SevenNet-0 (machine-learned potential) run on Ti4CoGe3 (I4/mcm, tetragonal) finished: single-crystal elastic constant C44 = 21.96 GPa, Poisson's ratio (Voigt–Reuss–Hill average) = 0.382, aggregate compressional wave velocity VP = 5.489 km/s, polycrystalline shear wave velocity = 2.396 km/s, Debye temperature ΘD from the average sound velocity = 325.5 K
MACE-MPA-0 (machine-learned potential) run on Nb2W2Mo3C7 (P3m1, trigonal) finished: single-crystal elastic constant C44 = 114.4 GPa, Poisson's ratio (Voigt–Reuss–Hill average) = 0.329
PET-MAD-S 1.6 (machine-learned potential) run on In4GaTe3Se2 (R3m, rhombohedral) finished: single-crystal elastic constant C44 = 19.24 GPa, Poisson's ratio (Voigt–Reuss–Hill average) = 0.301, aggregate compressional wave velocity VP = 3.110 km/s, polycrystalline shear wave velocity = 1.659 km/s, Debye temperature ΘD from the average sound velocity = 183.0 K
EAM (force field) run on Ag2Al7 (P-31m, trigonal) finished: single-crystal elastic constant C44 = 25.19 GPa, Poisson's ratio (Voigt–Reuss–Hill average) = 0.367, aggregate compressional wave velocity VP = 5.409 km/s, polycrystalline shear wave velocity = 2.477 km/s, Debye temperature ΘD from the average sound velocity = 325.4 K
r2SCAN meta-GGA run on tetragonal perovskite CsSrCl3 finished: single-crystal elastic constant C44 = 8.09 GPa, Poisson's ratio (Voigt–Reuss–Hill average) = 0.302, aggregate compressional wave velocity VP = 3.459 km/s, polycrystalline shear wave velocity = 1.843 km/s, Debye temperature ΘD from the average sound velocity = 186.5 K
PET-OMAD-S (machine-learned potential) run on PdCuIn4 (I422, tetragonal) finished: single-crystal elastic constant C44 = 14.07 GPa, Poisson's ratio (Voigt–Reuss–Hill average) = 0.389, aggregate compressional wave velocity VP = 3.437 km/s, polycrystalline shear wave velocity = 1.465 km/s, Debye temperature ΘD from the average sound velocity = 183.1 K
PET-OMat-S (machine-learned potential) run on Sc4RhCo2Zn (R-3m, rhombohedral) finished: single-crystal elastic constant C44 = 48.23 GPa, Poisson's ratio (Voigt–Reuss–Hill average) = 0.307
PET-OMAD-S (machine-learned potential) run on Mg4IrPtIn2 (P-6m2, hexagonal) finished: single-crystal elastic constant C44 = 27.24 GPa, Poisson's ratio (Voigt–Reuss–Hill average) = 0.344, aggregate compressional wave velocity VP = 4.095 km/s, polycrystalline shear wave velocity = 1.999 km/s, Debye temperature ΘD from the average sound velocity = 249.9 K
PET-OMAD-S (machine-learned potential) run on CaY2InN (P4/mmm) finished: single-crystal elastic constant C44 = 60.72 GPa, Poisson's ratio (Voigt–Reuss–Hill average) = 0.202
EAM (force field) run on TiCu8 (I4/mmm, tetragonal) finished: single-crystal elastic constant C44 = 54.48 GPa, Poisson's ratio (Voigt–Reuss–Hill average) = 0.352, aggregate compressional wave velocity VP = 3.843 km/s, polycrystalline shear wave velocity = 1.837 km/s, Debye temperature ΘD from the average sound velocity = 265.5 K
PET-OMat-S (machine-learned potential) run on IrRh2Pt (R-3m) finished: single-crystal elastic constant C44 = 107.7 GPa, Poisson's ratio (Voigt–Reuss–Hill average) = 0.289, aggregate compressional wave velocity VP = 5.062 km/s, polycrystalline shear wave velocity = 2.757 km/s, Debye temperature ΘD from the average sound velocity = 375.1 K
PET-OMat-S (machine-learned potential) run on CrV2MoN4 (P3m1, trigonal) finished: single-crystal elastic constant C44 = 239.5 GPa, Poisson's ratio (Voigt–Reuss–Hill average) = 0.223, aggregate compressional wave velocity VP = 9.638 km/s, polycrystalline shear wave velocity = 5.756 km/s, Debye temperature ΘD from the average sound velocity = 917.4 K
MACE-MPA-0+D3(BJ) (machine-learned potential) run on Cu2TlAlS4 (I-4, tetragonal) finished: single-crystal elastic constant C44 = 33.77 GPa, ω_max(Γ) of the simulation cell = 401.5 cm⁻¹, Poisson's ratio (Voigt–Reuss–Hill average) = 0.362, aggregate compressional wave velocity VP = 4.591 km/s, polycrystalline shear wave velocity = 2.135 km/s, Debye temperature ΘD from the average sound velocity = 264.2 K
MACE-MPA-0 (machine-learned potential) run on Ta3AsP2 (P-6m2, hexagonal) finished: single-crystal elastic constant C44 = 148.9 GPa, Poisson's ratio (Voigt–Reuss–Hill average) = 0.260, aggregate compressional wave velocity VP = 5.423 km/s, polycrystalline shear wave velocity = 3.088 km/s, Debye temperature ΘD from the average sound velocity = 405.5 K
DFT (PBEsol) run on RbAgC2 (P4/mmm, tetragonal) finished: single-crystal elastic constant C44 = 1.88 GPa, Poisson's ratio (Voigt–Reuss–Hill average) = 0.294
PET-OMat-S (machine-learned potential) run on IrCo5Ni4 (P3m1) finished: single-crystal elastic constant C44 = 74.59 GPa, Poisson's ratio (Voigt–Reuss–Hill average) = 0.291